Task: estimate the ωB97M-V/C-PCM//B3LYP-D4 with no outer waters and a literature proton hydration energy result for the aqueous half-reaction [Cu(C7H3NO4)(H2O)2] + e⁻ ⇌ [Cu(C7H3NO4)(H2O)]⁻ + H2O (ligand, in any protonation state: dipicolinate) (remark: the same calculation in ωB97M-V/SMD missed its lab check).
Answer: E° vs SHE 0.04 V

Task: estimate the r²SCAN result for an In atom (bonded to 6 O; 3.60 Å from the defect) at an O vacancy (charge 0; the missing O was bonded to 1 In, 1 Ga and 2 Zn; nearest metals Ga at 1.6 Å, Zn at 1.9 Å, Zn at 2.5 Å, In at 2.5 Å and Ga at 3.5 Å) in a-InGaZnO4 (cooling rate 3 K/ps) (remark: such values missed their lab check, which had only other elements; a learned potential made the glass).
Answer: C_Q (e²qQ/h) of ¹¹⁵In -133 MHz and η_Q 0.73

Task: estimate the RPBE//rev-vdW-DF2 result for cyclo-[C(CHCH)CCCHCH] on Si-terminated NiSi2(111) (remark: the same calculation in rev-vdW-DF2 missed its lab check).
Answer: formation energy w.r.t. CH4(g) + H2(g) 10.59 eV

Task: estimate the HSE result for v_Zn in zincite (ZnO) (most stable configuration of each charge state) (remark: not checked against measurements).
Answer: formation energy change ΔE_form at the VBM for defect charge -2 and a -1.5% hydrostatic change in cell volume 19 meV, formation energy change ΔE_form at the VBM for defect charge -2 and a +1.5% hydrostatic change in cell volume -35 meV, formation energy at -2% (001) biaxial strain relative to the unstrained crystal, charge state -2, Fermi level at the valence band maximum 0 meV, formation energy at +2% (001) biaxial strain relative to the unstrained crystal, charge state -2, Fermi level at the valence band maximum -98 meV, change in defect formation energy at -1% strain under uniaxial stress along [100] for charge state -2, most favorable orientation, Fermi level at the VBM -29 meV and change in defect formation energy at +1% strain under uniaxial stress along [100] for charge state -2, most favorable orientation, Fermi level at the VBM -43 meV

Task: estimate the ωB97X-D3(BJ) result for the precursor complex in the gas-phase ligand metathesis of NbI5 with AlH3 giving NbHI4 and AlH2I (total electron spin 0).
Answer: Al-I internuclear distance for the bond formed in going from reactants to products 2.76 Å and Mayer bond order of the new Al–I bond made by the reaction 0.44

Task: estimate the RPBE//rev-vdW-DF2 result for the reaction MoHCp(CO)3(g) + 1/2 (CH3)2NNH2(g) → Mo(s) + CpH(g) + 1/4 CH2CHCCH(g) + 1/2 CH3NCH2(g) + 3/2 CO2(g) + 1/2 HCN(g) (remark: this method missed its lab check, putting depositions too far uphill).
Answer: reaction energy (electronic) 0.43 eV, Gibbs free energy of reaction at 200 °C and 1 bar partial pressure of each gas -1.14 eV, Gibbs free energy of reaction at 300 °C and 1 bar partial pressure of each gas -1.45 eV and Gibbs free energy of reaction at 400 °C and 1 bar partial pressure of each gas -1.76 eV

Task: estimate the rev-vdW-DF2 result for the reaction Ti(N(CH3)2)2Cl2* + H* → Ti(N(CH3)2)Cl2* + HN(CH3)2* on Si-terminated C54-TiSi2(111) (remark: this method missed its lab check).
Answer: activation energy relative to the separately adsorbed reactants 1.26 eV

Task: estimate the transition-state theory on rev-vdW-DF2//r2SCAN+rVV10 result for the reaction F* + BF2* → BF3 (ligand's removal by a reducing agent's fragment; following BF3 → BF2* + F*; the grafted B is bonded to two W of the surface) on bare W(110) (1.13 nm² cell) (remark: not checked against measurements; the products lie above the transition state).
Answer: log10[k(100 °C)/s⁻¹] 9.6, log10[k(200 °C)/s⁻¹] 10.2, log10[k(300 °C)/s⁻¹] 10.6 and log10[k(400 °C)/s⁻¹] 10.9